First-principles data

According to r2SCAN+D4, rhombohedral LiBiS$_{2}$ in R-3m (-1.5% (0001) biaxial strain) has a volume of 20.7 Å³ per atom.
At the HISS level, cubic CuAgP in F-43m shows a volume of 16.2 Å³ per atom.